formula & symmetry & theory & volume [Å³ per atom] \\
\hline
TaRh$_2$Al & #139 & MACE-MPA-0 (machine-learned potential) & 14.8 \\